{"compound": "p(2×2)-O/Ir(111) (0.25 ML, fcc hollow)", "system": "surface Ir atom (bonded to 9 Ir, and to N of the adsorbate; 1.2 Å below the adsorbate-free surface's top heavy atom) beside intact adsorbed N2H4, surface coverage 0.98 nm⁻²", "method": "r2SCAN on r2SCAN+rVV10 geometries", "atoms-in-molecules (AIM) charge on Ir in the ground state [e]": 0.11, "Bader charge on Ir in the core-hole state, including the charge of the hole [e]": -0.05}